Calculated properties

With PBEsol on rescaled r2SCAN geometries, we obtain for a freestanding (010) thin film (t = 0.83 nm) of orthorhombic NiSi (space group Pnma) (5 atomic layers, 300 K, current along [001]) (remark: not checked against measurements) a conductivity relative to bulk at the same constant relaxation time of 0.453.